First-principles data

At the harmonic transition-state theory on r2SCAN+rVV10//rev-vdW-DF2 level, the reaction Ti(CH3)Cl3* → Ti(CH2)Cl3* + H* on Al-terminated γ-TiAl(110) precovered with 3.7 CH3CH(CH2)CH3 per nm² (cell cross-section 1.37 nm^2) (remark: the same calculation in rev-vdW-DF2 missed its lab check on clean surfaces' barriers; the barrier may be too high, as the path starts above the reactants' lowest state; the surface itself rearranges; the layer rearranges into a higher form than its reference, and a lower one may exist; may include a further rebuilding of the surface; any barrier to entering the layer is left out; the slab's lower magnetic state isn't used; may be too fast, as any rise to the separated fragments isn't counted) shows a log10 of the reactive uptake coefficient at 300 °C, excluding site blocking by the layer of -6.4.

According to harmonic transition-state theory on optB88-vdW//rev-vdW-DF2, the reaction Ir(EtCp)(cod)* → Ir(cyclo[CCH2CH2CHCHCH2CH2CH])(EtCp)* + H* on Ir(211) precovered with 5.5 H per nm² (1.82 nm² cell, cod: 1,5-cyclooctadiene) (remark: the same calculation in rev-vdW-DF2 missed its lab check on clean surfaces' barriers; the barrier may be far too high, as the path may not begin at the reactant's lowest pose; any barrier to entering the layer is left out; may be too fast, as any rise to the separated fragments isn't counted) has a log10 of the reactive uptake coefficient at 300 °C, excluding site blocking by the layer of 0.0.

According to harmonic transition-state theory on RPBE//rev-vdW-DF2, HCOOH* → HCOO* + H* on Ru(0001) precovered with 2.0 CH2CHCHCH2/nm² (cell cross-section 1.02 nm^2) (remark: any barrier to entering the layer is left out) has a log10 of the reactive uptake coefficient at 300 °C, excluding site blocking by the layer of -3.7.

At the harmonic transition-state theory on rev-vdW-DF2 level, the dissociation of adsorbed CH3CH(CH3)OH to adsorbed CH3CH(CH3)O and H on Mo(110) with 2.3 preadsorbed acetylacetonate ligands per nm² (1.75 nm² cell, acac: acetylacetonate) (remark: this method missed its lab check on clean surfaces' barriers; the layer has a lower arrangement that the search missed; any barrier to entering the layer is left out; may be too fast, as any rise to the separated fragments isn't counted) shows a log10 of the reactive uptake coefficient at 300 °C, excluding site blocking by the layer of -0.2.

At the harmonic transition-state theory on RPBE//rev-vdW-DF2 level, hydrogen transfer to the surface (SiH3N(CH3)2* → SiH2N(CH3)2* + H*) on Si-terminated Mo3Si(110) with an initial Si adatom density of 8.9 nm⁻² (cell cross-section 1.35 nm^2) (remark: may be too fast, as any rise to the separated fragments isn't counted) shows a log10 of the fraction of gas-phase collisions with the surface that lead to reaction at 300 °C of -11.1.

At the harmonic transition-state theory on r2SCAN+rVV10//rev-vdW-DF2 level, the dissociation of adsorbed Al(CH3)2Cl into adsorbed Al(CH3)2 and Cl on CH3-precovered Al/Co-terminated CoAl(110) (6.6 CH3/nm²) (cell cross-section 0.91 nm^2) (remark: the same calculation in rev-vdW-DF2 missed its lab check on clean surfaces' barriers; the barrier may be too high, as the path starts above the reactants' lowest state; the saddle has no imaginary mode on a rigid slab; the layer rearranges into a higher form than its reference, and a lower one may exist; any barrier to entering the layer is left out; the slab's lower magnetic state isn't used) shows a log10 of the reactive uptake coefficient at 300 °C, excluding site blocking by the layer of -7.4.

According to harmonic transition-state theory on rev-vdW-DF2, CH3CH2I* dissociation to CH2CH2I* + H* on F/Rh(111) with 9.9 F atoms/nm² (cell cross-section 1.01 nm^2) (remark: this method missed its lab check on clean surfaces' barriers; the barrier may be too high, as the path starts above the reactants' lowest state; any barrier to entering the layer is left out) has a log10 of the reactive uptake coefficient at 300 °C, excluding site blocking by the layer of 0.0.

According to harmonic transition-state theory on r2SCAN+rVV10//rev-vdW-DF2, AlCl3(ads) → AlCl2(ads) + Cl(ads) on Al-terminated Al3Ta(110) at an Cl precoverage of 8.6 nm⁻² (cell cross-section 1.4 nm^2) (remark: the same calculation in rev-vdW-DF2 missed its lab check on clean surfaces' barriers; the layer has a lower arrangement that the search missed; the barrier may be far too high, as the path may not begin at the reactant's lowest pose; the surface itself rearranges; may include a further rebuilding of the surface; no saddle, and the path may rise further; may be too fast, as any rise to the separated fragments isn't counted) has a log10 of the reactive uptake coefficient at 300 °C, excluding site blocking by the layer of -14.5.

According to harmonic transition-state theory on r2SCAN+rVV10//rev-vdW-DF2, RuO4(ads) → RuO3(ads) + O(ads) over Si-precovered (14.4 per nm²) Ru/Si-terminated RuSi(110) of the CsCl type (cell cross-section 0.97 nm^2) (remark: the same calculation in rev-vdW-DF2 missed its lab check on clean surfaces' barriers; the surface itself rearranges; the barrier may be far too high, as the top wasn't joined to the reactant; no saddle, as the path falls straight to the products; may be too fast, as any rise to the separated fragments isn't counted; further bonds break past the saddle) has a log10 of the fraction of gas-phase collisions with the surface that lead to reaction at 300 °C of 0.0.

According to harmonic transition-state theory on RPBE//rev-vdW-DF2, the fragmentation of surface-bound SiH3CH3 into CH3 and SiH3 adsorbates on Si-terminated TaSi2(10-12) after preadsorption of 15.7 × 10¹⁴ F atoms/cm² (cell cross-section 1.53 nm^2) (remark: the layer has a lower arrangement that the search missed; the barrier may be too high, as the path starts above the reactants' lowest state; the surface itself rearranges; counts from the reactant's rearranged layer; the top may be too high, as its layer is in a higher form than the reactant's; the search may have missed a lower arrangement of the layer; may include a further rebuilding of the surface) has a log10 of the reactive uptake coefficient at 300 °C, excluding site blocking by the layer of -27.9.

According to harmonic transition-state theory on optB88-vdW//rev-vdW-DF2, the reaction Ti(CH3)Cl3* → TiCl3* + CH3* on Al-terminated Al3Ti(110) precovered with 5.7 C2H5 per nm² (1.4 nm² cell) (remark: the same calculation in rev-vdW-DF2 missed its lab check on clean surfaces' barriers; the program warned about an electronic state; the layer rearranges into a higher form than its reference, and a lower one may exist; a lower path may have been missed; only an estimate, as no saddle converged; may be too fast, as any rise to the separated fragments isn't counted) has a log10 of the reactive uptake coefficient at 300 °C, excluding site blocking by the layer of -17.3.

At the harmonic transition-state theory on optB88-vdW//rev-vdW-DF2 level, the reaction SiH3N(CH3)2* → SiH2N(CH3)2* + H* on Si-terminated tetragonal MoSi2(112) precovered with 8.1 CO per nm² (1.24 nm² cell) (remark: the same calculation in rev-vdW-DF2 missed its lab check on clean surfaces' barriers; the layer has a lower arrangement that the search missed; the surface itself rearranges; counts from the reactant's rearranged layer; the top may be too high, as its layer is in a higher form than the reactant's; may include a further rebuilding of the surface; only an estimate, as no saddle converged; may be too fast, as any rise to the separated fragments isn't counted) shows a log10 of the reactive uptake coefficient at 300 °C, excluding site blocking by the layer of -8.3.

At the harmonic transition-state theory on optB88-vdW//rev-vdW-DF2 level, the reaction Al(CH3)2Cl* → Al(CH3)Cl* + CH3* on Al/Sc-terminated Al3Sc(111) precovered with 16.4 Al per nm² (1.16 nm² cell) (remark: the same calculation in rev-vdW-DF2 missed its lab check on clean surfaces' barriers; the saddle has no imaginary mode on a rigid slab; the surface itself rearranges; may be too fast, as any rise to the separated fragments isn't counted) shows a log10 of the fraction of gas-phase collisions with the surface that lead to reaction at 300 °C of 0.0.

According to harmonic transition-state theory on RPBE//rev-vdW-DF2, the reaction H2* → 2 H* on Si-terminated PtSi(011) (axes b < a < c) precovered with 11.4 F per nm² (cell cross-section 1.58 nm^2) (remark: the layer has a lower arrangement that the search missed; the surface itself rearranges; counts from the reactant's rearranged layer; the search may have missed a lower arrangement of the layer; may include a further rebuilding of the surface; the layer is metastable) has a log10 of the reactive uptake coefficient at 300 °C, excluding site blocking by the layer of -17.1.

At the harmonic transition-state theory on rev-vdW-DF2 level, the reaction Cu(Me-amd)* → Cu* + Me-amd* on Al-terminated θ-CuAl2(001) precovered with 21.9 Cu per nm² (1.46 nm² cell, Me-amd: N,N'-dimethylacetamidinate) (remark: this method missed its lab check on clean surfaces' barriers; the layer has a lower arrangement that the search missed; the barrier may be too high, as the path starts above the reactants' lowest state; the surface itself rearranges; counts from the reactant's rearranged layer; the top may be too high, as its layer is in a higher form than the reactant's; the layer is metastable; may be too fast, as any rise to the separated fragments isn't counted) shows a log10 of the fraction of gas-phase collisions with the surface that lead to reaction at 300 °C of 0.0.

According to harmonic transition-state theory on r2SCAN+rVV10//rev-vdW-DF2, the reaction CoCp(CO)2* → Co(cyclo[CCHCHCHCH])(CO)2* + H* on Co/Si-terminated CoSi(100) precovered with 14.1 Si per nm² (cell cross-section 1.56 nm^2) (remark: the same calculation in rev-vdW-DF2 missed its lab check on clean surfaces' barriers; the barrier may be too high, as the path starts above the reactants' lowest state; the surface itself rearranges; the slab's lower magnetic state isn't used; may be too fast, as any rise to the separated fragments isn't counted) has a log10 of the fraction of gas-phase collisions with the surface that lead to reaction at 300 °C of -4.8.

At the harmonic transition-state theory on RPBE//rev-vdW-DF2 level, SiH3CH3* dissociation to SiH2CH3* + H* on the (111) face of Si-terminated CoSi2 carrying 3.4 acetylacetonate per nm² (1.49 nm² cell, acac: acetylacetonate) (remark: the layer has a lower arrangement that the search missed) shows a log10 of the reactive uptake coefficient at 300 °C, excluding site blocking by the layer of -25.6.